According to LAK + Boltzmann transport with a constant mean free path, beta-MgAgSb (r²SCAN geometry) (remark: not checked against measurements) has a transverse orbital magnetoresistance Δρ/ρ (averaged over three axes, with field times mean free path at 100 T nm) of 1.6 %, a transverse orbital magnetoresistance Δρ/ρ (averaged over three axes, with field times mean free path at 1000 T nm) of 74 %, a longitudinal orbital magnetoresistance Δρ/ρ (averaged over three axes, with field times mean free path at 100 T nm) of 0.22 % and a longitudinal orbital magnetoresistance Δρ/ρ (averaged over three axes, with field times mean free path at 1000 T nm) of 4.1 %.
According to PBEsol + Boltzmann transport with a constant mean free path, Y3Ir [Pnma] (r2SCAN structure, axes c < a < b) (remark: not checked against measurements) has a transverse orbital magnetoresistance Δρ/ρ (averaged over three axes, with field times mean free path at 100 T nm) of 4.7 %, a transverse orbital magnetoresistance Δρ/ρ (averaged over three axes, with field times mean free path at 1000 T nm) of 100 %, a longitudinal orbital magnetoresistance Δρ/ρ (averaged over three axes, with field times mean free path at 100 T nm) of 2.0 % and a longitudinal orbital magnetoresistance Δρ/ρ (averaged over three axes, with field times mean free path at 1000 T nm) of 30 %.
According to PBEsol + Boltzmann transport with a constant mean free path, orthorhombic YPb₂ [Cmcm, orthorhombic] (r2SCAN-optimized geometry with lattice parameters c < a < b) (remark: not checked against measurements) has a transverse orbital magnetoresistance Δρ/ρ (averaged over three axes, with field times mean free path at 100 T nm) of 2.8 %, a transverse orbital magnetoresistance Δρ/ρ (averaged over three axes, with field times mean free path at 1000 T nm) of 60 %, a longitudinal orbital magnetoresistance Δρ/ρ (averaged over three axes, with field times mean free path at 100 T nm) of 1.4 % and a longitudinal orbital magnetoresistance Δρ/ρ (averaged over three axes, with field times mean free path at 1000 T nm) of 27 %.
According to r²SCAN + Boltzmann transport with a constant mean free path, hexagonal LaIr₃Ge₂ [P6/mmm, hexagonal] (r²SCAN geometry) (remark: not checked against measurements) has a transverse orbital magnetoresistance Δρ/ρ (averaged over three axes, with field times mean free path at 100 T nm) of 2.0 %, a transverse orbital magnetoresistance Δρ/ρ (averaged over three axes, with field times mean free path at 1000 T nm) of 32 %, a longitudinal orbital magnetoresistance Δρ/ρ (averaged over three axes, with field times mean free path at 100 T nm) of 0.62 % and a longitudinal orbital magnetoresistance Δρ/ρ (averaged over three axes, with field times mean free path at 1000 T nm) of 11 %.
At the r²SCAN with spin–orbit coupling + Boltzmann transport with a constant mean free path level, orthorhombic RbHg₂ [Imma, orthorhombic] (structure optimized with r2SCAN, axes chosen so that c > b > a) (remark: not checked against measurements) shows a transverse orbital magnetoresistance Δρ/ρ (averaged over three axes, with field times mean free path at 100 T nm) of 1.9 %, a transverse orbital magnetoresistance Δρ/ρ (averaged over three axes, with field times mean free path at 1000 T nm) of 50 %, a longitudinal orbital magnetoresistance Δρ/ρ (averaged over three axes, with field times mean free path at 100 T nm) of 1.6 % and a longitudinal orbital magnetoresistance Δρ/ρ (averaged over three axes, with field times mean free path at 1000 T nm) of 28 %.
At the r²SCAN + Boltzmann transport with a constant mean free path level, Hf5NiSb3 [P63/mcm] (r2SCAN structure) (remark: not checked against measurements) shows a transverse orbital magnetoresistance Δρ/ρ (averaged over three axes, with field times mean free path at 100 T nm) of 3.7 %, a transverse orbital magnetoresistance Δρ/ρ (averaged over three axes, with field times mean free path at 1000 T nm) of 98 %, a longitudinal orbital magnetoresistance Δρ/ρ (averaged over three axes, with field times mean free path at 100 T nm) of 1.7 % and a longitudinal orbital magnetoresistance Δρ/ρ (averaged over three axes, with field times mean free path at 1000 T nm) of 24 %.
At the r²SCAN + Boltzmann transport with a constant mean free path level, hexagonal Zr₅Pb₃ [P6₃/mcm, hexagonal] (r²SCAN geometry) (remark: not checked against measurements) shows a transverse orbital magnetoresistance Δρ/ρ (averaged over three axes, with field times mean free path at 100 T nm) of 2.3 %, a transverse orbital magnetoresistance Δρ/ρ (averaged over three axes, with field times mean free path at 1000 T nm) of 58 %, a longitudinal orbital magnetoresistance Δρ/ρ (averaged over three axes, with field times mean free path at 100 T nm) of 1.1 % and a longitudinal orbital magnetoresistance Δρ/ρ (averaged over three axes, with field times mean free path at 1000 T nm) of 21 %.
At the LAK + Boltzmann transport with a constant mean free path level, hexagonal YAuIn [P6̄2m, hexagonal] (r²SCAN geometry) (remark: not checked against measurements) shows a transverse orbital magnetoresistance Δρ/ρ (averaged over three axes, with field times mean free path at 100 T nm) of 1.2 %, a transverse orbital magnetoresistance Δρ/ρ (averaged over three axes, with field times mean free path at 1000 T nm) of 34 %, a longitudinal orbital magnetoresistance Δρ/ρ (averaged over three axes, with field times mean free path at 100 T nm) of 0.58 % and a longitudinal orbital magnetoresistance Δρ/ρ (averaged over three axes, with field times mean free path at 1000 T nm) of 12 %.
According to r²SCAN + Boltzmann transport with a constant mean free path, orthorhombic Y₃Cu₄Si₄ [Immm, orthorhombic] (structure optimized with r2SCAN, axes chosen so that c > b > a) (remark: not checked against measurements) has a transverse orbital magnetoresistance Δρ/ρ (averaged over three axes, with field times mean free path at 100 T nm) of 1.3 %, a transverse orbital magnetoresistance Δρ/ρ (averaged over three axes, with field times mean free path at 1000 T nm) of 36 %, a longitudinal orbital magnetoresistance Δρ/ρ (averaged over three axes, with field times mean free path at 100 T nm) of 0.49 % and a longitudinal orbital magnetoresistance Δρ/ρ (averaged over three axes, with field times mean free path at 1000 T nm) of 9.6 %.
According to r²SCAN with spin–orbit coupling + Boltzmann transport with a constant mean free path, orthorhombic Pd₅Al₃ [Pbam, orthorhombic] (r2SCAN-optimized geometry with lattice parameters c < a < b) (remark: not checked against measurements) has a transverse orbital magnetoresistance Δρ/ρ (averaged over three axes, with field times mean free path at 100 T nm) of 3.1 %, a transverse orbital magnetoresistance Δρ/ρ (averaged over three axes, with field times mean free path at 1000 T nm) of 62 %, a longitudinal orbital magnetoresistance Δρ/ρ (averaged over three axes, with field times mean free path at 100 T nm) of 1.5 % and a longitudinal orbital magnetoresistance Δρ/ρ (averaged over three axes, with field times mean free path at 1000 T nm) of 22 %.
According to PBEsol + Boltzmann transport with a constant mean free path, monoclinic Y₅Ru₂ [C2/c, monoclinic] (relaxed using the r2SCAN functional, b the shortest axis and a the longest) (remark: not checked against measurements) has a transverse orbital magnetoresistance Δρ/ρ (averaged over three axes, with field times mean free path at 100 T nm) of 5.6 %, a transverse orbital magnetoresistance Δρ/ρ (averaged over three axes, with field times mean free path at 1000 T nm) of 110 %, a longitudinal orbital magnetoresistance Δρ/ρ (averaged over three axes, with field times mean free path at 100 T nm) of 3.0 % and a longitudinal orbital magnetoresistance Δρ/ρ (averaged over three axes, with field times mean free path at 1000 T nm) of 48 %.
According to HSE06 + Boltzmann transport with a constant mean free path, La4C2Br5 [Immm] (r2SCAN structure, axes a < b < c) (remark: not checked against measurements; without dispersion, so weakly bound layers or chains may lie too far apart) has a transverse orbital magnetoresistance Δρ/ρ (averaged over three axes, with field times mean free path at 100 T nm) of 0.94 %, a transverse orbital magnetoresistance Δρ/ρ (averaged over three axes, with field times mean free path at 1000 T nm) of 55 %, a longitudinal orbital magnetoresistance Δρ/ρ (averaged over three axes, with field times mean free path at 100 T nm) of 0.46 % and a longitudinal orbital magnetoresistance Δρ/ρ (averaged over three axes, with field times mean free path at 1000 T nm) of 10 %.
According to r²SCAN + Boltzmann transport with a constant mean free path, orthorhombic CaAu [Cmcm, orthorhombic] (r²SCAN geometry, a < c < b setting) (remark: not checked against measurements) has a transverse orbital magnetoresistance Δρ/ρ (averaged over three axes, with field times mean free path at 100 T nm) of 1.1 %, a transverse orbital magnetoresistance Δρ/ρ (averaged over three axes, with field times mean free path at 1000 T nm) of 35 %, a longitudinal orbital magnetoresistance Δρ/ρ (averaged over three axes, with field times mean free path at 100 T nm) of 0.49 % and a longitudinal orbital magnetoresistance Δρ/ρ (averaged over three axes, with field times mean free path at 1000 T nm) of 14 %.
According to r²SCAN with spin–orbit coupling + Boltzmann transport with a constant mean free path, LuAuSi [P-6m2] (r2SCAN structure) (remark: not checked against measurements) has a transverse orbital magnetoresistance Δρ/ρ (averaged over three axes, with field times mean free path at 100 T nm) of 1.4 %, a transverse orbital magnetoresistance Δρ/ρ (averaged over three axes, with field times mean free path at 1000 T nm) of 75 %, a longitudinal orbital magnetoresistance Δρ/ρ (averaged over three axes, with field times mean free path at 100 T nm) of 0.23 % and a longitudinal orbital magnetoresistance Δρ/ρ (averaged over three axes, with field times mean free path at 1000 T nm) of 5.0 %.
At the r²SCAN with spin–orbit coupling + Boltzmann transport with a constant mean free path level, hexagonal LaRh₆Ge₄ [P6̄m2, hexagonal] (r²SCAN geometry) (remark: not checked against measurements) shows a transverse orbital magnetoresistance Δρ/ρ (averaged over three axes, with field times mean free path at 100 T nm) of 1.2 %, a transverse orbital magnetoresistance Δρ/ρ (averaged over three axes, with field times mean free path at 1000 T nm) of 34 %, a longitudinal orbital magnetoresistance Δρ/ρ (averaged over three axes, with field times mean free path at 100 T nm) of 0.31 % and a longitudinal orbital magnetoresistance Δρ/ρ (averaged over three axes, with field times mean free path at 1000 T nm) of 8.8 %.
At the r²SCAN with spin–orbit coupling + Boltzmann transport with a constant mean free path level, CsCl-type MgRh [Pm-3m] (r2SCAN structure) (remark: not checked against measurements) shows a transverse orbital magnetoresistance Δρ/ρ (averaged over three axes, with field times mean free path at 100 T nm) of 0.33 %, a transverse orbital magnetoresistance Δρ/ρ (averaged over three axes, with field times mean free path at 1000 T nm) of 17 %, a longitudinal orbital magnetoresistance Δρ/ρ (averaged over three axes, with field times mean free path at 100 T nm) of 0.050 % and a longitudinal orbital magnetoresistance Δρ/ρ (averaged over three axes, with field times mean free path at 1000 T nm) of 1.9 %.
At the PBEsol + Boltzmann transport with a constant mean free path level, orthorhombic SrAu₃In₃ [Pmmn, orthorhombic] (structure optimized with r2SCAN, axes chosen so that c > b > a) (remark: not checked against measurements) shows a transverse orbital magnetoresistance Δρ/ρ (averaged over three axes, with field times mean free path at 100 T nm) of 4.7 %, a transverse orbital magnetoresistance Δρ/ρ (averaged over three axes, with field times mean free path at 1000 T nm) of 83 %, a longitudinal orbital magnetoresistance Δρ/ρ (averaged over three axes, with field times mean free path at 100 T nm) of 2.8 % and a longitudinal orbital magnetoresistance Δρ/ρ (averaged over three axes, with field times mean free path at 1000 T nm) of 32 %.
According to PBEsol + Boltzmann transport with a constant mean free path, TaReSi [P-62m] (r2SCAN structure) (remark: not checked against measurements) has a transverse orbital magnetoresistance Δρ/ρ (averaged over three axes, with field times mean free path at 100 T nm) of 2.0 %, a transverse orbital magnetoresistance Δρ/ρ (averaged over three axes, with field times mean free path at 1000 T nm) of 45 %, a longitudinal orbital magnetoresistance Δρ/ρ (averaged over three axes, with field times mean free path at 100 T nm) of 0.93 % and a longitudinal orbital magnetoresistance Δρ/ρ (averaged over three axes, with field times mean free path at 1000 T nm) of 16 %.
At the LAK + Boltzmann transport with a constant mean free path level, cubic LiIrAl₂ [Fm3̄m, cubic] (r²SCAN geometry) (remark: not checked against measurements) shows a transverse orbital magnetoresistance Δρ/ρ (averaged over three axes, with field times mean free path at 100 T nm) of 0.42 %, a transverse orbital magnetoresistance Δρ/ρ (averaged over three axes, with field times mean free path at 1000 T nm) of 16 %, a longitudinal orbital magnetoresistance Δρ/ρ (averaged over three axes, with field times mean free path at 100 T nm) of 0.29 % and a longitudinal orbital magnetoresistance Δρ/ρ (averaged over three axes, with field times mean free path at 1000 T nm) of 11 %.
At the r²SCAN + Boltzmann transport with a constant mean free path level, orthorhombic YCoC₂ [Amm2, orthorhombic] (structure optimized with r2SCAN, axes chosen so that c > b > a) (remark: not checked against measurements) shows a transverse orbital magnetoresistance Δρ/ρ (averaged over three axes, with field times mean free path at 100 T nm) of 1.2 %, a transverse orbital magnetoresistance Δρ/ρ (averaged over three axes, with field times mean free path at 1000 T nm) of 35 %, a longitudinal orbital magnetoresistance Δρ/ρ (averaged over three axes, with field times mean free path at 100 T nm) of 0.51 % and a longitudinal orbital magnetoresistance Δρ/ρ (averaged over three axes, with field times mean free path at 1000 T nm) of 12 %.
At the r²SCAN + Boltzmann transport with a constant mean free path level, B20 RhSi [P213] (r2SCAN structure) (remark: not checked against measurements) shows a transverse orbital magnetoresistance Δρ/ρ (averaged over three axes, with field times mean free path at 100 T nm) of 1.7 %, a transverse orbital magnetoresistance Δρ/ρ (averaged over three axes, with field times mean free path at 1000 T nm) of 66 %, a longitudinal orbital magnetoresistance Δρ/ρ (averaged over three axes, with field times mean free path at 100 T nm) of 0.32 % and a longitudinal orbital magnetoresistance Δρ/ρ (averaged over three axes, with field times mean free path at 1000 T nm) of 5.7 %.
According to r²SCAN with spin–orbit coupling + Boltzmann transport with a constant mean free path, A15 Nb₃Si (r²SCAN geometry) (remark: not checked against measurements; the lattice has imaginary phonons at 295 K in one or more functionals) has a transverse orbital magnetoresistance Δρ/ρ (averaged over three axes, with field times mean free path at 100 T nm) of 2.1 %, a transverse orbital magnetoresistance Δρ/ρ (averaged over three axes, with field times mean free path at 1000 T nm) of 48 %, a longitudinal orbital magnetoresistance Δρ/ρ (averaged over three axes, with field times mean free path at 100 T nm) of 0.92 % and a longitudinal orbital magnetoresistance Δρ/ρ (averaged over three axes, with field times mean free path at 1000 T nm) of 16 %.
At the r²SCAN + Boltzmann transport with a constant mean free path level, La7Pt3 [P63mc] (r2SCAN structure) (remark: not checked against measurements) shows a transverse orbital magnetoresistance Δρ/ρ (averaged over three axes, with field times mean free path at 100 T nm) of 5.5 %, a transverse orbital magnetoresistance Δρ/ρ (averaged over three axes, with field times mean free path at 1000 T nm) of 130 %, a longitudinal orbital magnetoresistance Δρ/ρ (averaged over three axes, with field times mean free path at 100 T nm) of 2.5 % and a longitudinal orbital magnetoresistance Δρ/ρ (averaged over three axes, with field times mean free path at 1000 T nm) of 36 %.
According to HSE06 + Boltzmann transport with a constant mean free path, rhombohedral Ba₂N [R3̄m, rhombohedral] (r²SCAN geometry) (remark: not checked against measurements; without dispersion, so weakly bound layers or chains may lie too far apart) has a transverse orbital magnetoresistance Δρ/ρ (averaged over three axes, with field times mean free path at 100 T nm) of 0.36 %, a transverse orbital magnetoresistance Δρ/ρ (averaged over three axes, with field times mean free path at 1000 T nm) of 21 %, a longitudinal orbital magnetoresistance Δρ/ρ (averaged over three axes, with field times mean free path at 100 T nm) of 0.28 % and a longitudinal orbital magnetoresistance Δρ/ρ (averaged over three axes, with field times mean free path at 1000 T nm) of 17 %.